Crystal  Space group  System  Method  Remark  Substitutional energy [eV]
tetragonal La2ScRh4P3  #115  point defect Sb_P (8-fold site), site fraction 1/12  GAM  doubtful: it includes the strain energy of another functional's geometry  -0.02
tetragonal MnAl3  #139  point defect Ga_Al (site 1 of 2), site fraction 1/27  r²SCAN  -  0.22
rhombohedral SnSi5C6  #146  point defect P_C (site 2 of 4), site fraction 1/24  r²SCAN  -  2.57
Bi2Te3-type In2Te3  R-3m  Se substituting for In, 1 in 14  BEEF-vdW  doubtful: it includes the strain energy of another functional's geometry  1.01
tetragonal Ba2Au2Al6Si3  #107  point defect Cd_Al (next to 1 Al and 4 Au), site fraction 1/12  SevenNet-l3i5 (machine-learned potential)  -  0.52
Ca4TiN4  P-1  Sc substituting for Ti, 1 in 4  r²SCAN  -  2.55
monoclinic SnGe11  #5  point defect B_Ge (site 4 of 6), site fraction 1/22  r²SCAN  -  1.48
Sr3Bi2Se6  R-3m  Ge substituting for Bi, 1 in 6  HSE06+D3(BJ)  doubtful: it includes the strain energy of another functional's geometry  1.26